Simulation summary

The reaction TiI4 → TiI3* + I* on pristine Ru(0001) (1.01 nm² supercell) was studied in rev-vdW-DF2//r2SCAN+rVV10 (remark: not checked against measurements; other bonds change too), where its adsorbed-product state energy with respect to the isolated reactants equals -5.82 eV. Within RPBE//rev-vdW-DF2, the reaction MoO(OH)* + H* → MoO* + H2O* on Mo(111) (remark: this method puts whole depositions too far uphill) is found to have a ΔE of reaction with adsorbates at infinite separation of 1.17 eV.